Calculated properties

CaB2C2 in P4/mbm; HSE06; density: 2.66 g/cm³; energy above competing phases: 25 meV/atom